DFT results

rev-vdW-DF2 gives the elementary step HCOOH* ⟶ COOH* + H* on a Ru(0001) surface precovered with 2,3-dimethylbutadiene at 1.3 nm⁻² (1.59 nm² cell, dmbd: 2,3-dimethylbutadiene) (remark: this method missed its lab check on clean surfaces' barriers; the clean surface's cell may differ in width) a change in transition-state energy from the clean surface, with both energies relative to the gas of 0.07 eV.